a free-standing (110) film of 4 cation layers cut from rutile (P42/mnm) TiO2, 2×1 cell, with 2 × (O added as a peroxide) on each face per 38 Å² cell | LDA on r2SCAN+rVV10 geometries (remark: not checked against measurements; these methods wrongly put other TiO2 phases below rutile) | E$_{rel}$ (refs. bulk P42/mnm rutile and free O$_2$, 0 K) 323.7 meV per cation